Simulation summary

Calculations on an In atom occupying an Al lattice site in rhombohedral Ga₃AlO₆ (R3) (1 of 4 replaced) with PBEsol yield a lattice constant a of 4.998 Å, a lattice constant c of 13.46 Å, a mean distance from the doped site to its 6 nearest neighbours of 2.127 Å and a change in volume per atom of 2.947 %.

Calculations on the (110) surface of orthorhombic AlGaTa₂ (Pmmm) (7.0 Å thick) with PBEsol yield a surface energy of 1.87 J/m2.

Calculations on the (110) surface of cubic GaAlAu (F4̄3m) (6.4 Å thick) with PBEsol+D3(BJ) (remark: doubtful: it includes the strain energy of another functional's geometry) yield a surface energy of 1.56 J/m2.

Calculations on a sheet of VSSe (P63mc) (2 layers) with PBE+D3(BJ) yield a density of states within about 0.2 eV of the Fermi level of 0.819 states/eV per atom.

Calculations on tetragonal LaSi₂NbO₈ (I4̄m2) with MACE-MPA-0 (machine-learned potential) yield a bulk modulus of 163 GPa.

Calculations on a neutral interstitial H atom in cubic CaF₂ (Fm3̄m) (calcium-rich, 24 atoms/cell) with r²SCAN+D3(BJ)-ATM yield a formation energy of 2.48 eV.

With PBEsol, we obtain for monoclinic Co₄Fe (C2/m) a lattice constant a of 8.177 Å, a lattice constant b of 2.473 Å, a lattice constant c of 6.058 Å, a density of 9.063 g/cm³, a mean distance to the nearest neighbour of 2.442 Å and a β of the conventional cell of 119.3 °.

Calculations on a neutral B interstitial in GaBSb2 (P-4m2) (32-atom cell) with PBEsol yield a net spin moment of the cell of 0.997 μB and a largest spin moment on one atom of 0.122 μB.